{"formula": "MgPtPd2", "sg": "P4/mmm, #123", "case": "Ni substitutional on Pd, substitution level 1/16", "xc": "DFT (PBEsol)", "substitution energy E_sub [eV]": 0.49}
{"formula": "ordered WSe1.5Te0.5", "sg": "Pmm2, #25", "case": "Cl substitutional on Te, substitution level 1/4", "xc": "optB88-vdW", "remark": "doubtful: it includes the strain energy of another functional's geometry", "substitution energy E_sub [eV]": -0.10}
{"formula": "In6GaAs7", "sg": "I-4m2, #119", "case": "Hg substitutional on In (site 1 of 3), substitution level 1/12", "xc": "HSE06 hybrid DFT", "substitution energy E_sub [eV]": 1.55}
{"formula": "ZrTiVN3", "sg": "P3m1, #156", "case": "Hf substitutional on Zr, substitution level 1/4", "xc": "DFT-LDA", "remark": "doubtful: it includes the strain energy of another functional's geometry", "substitution energy E_sub [eV]": -0.11}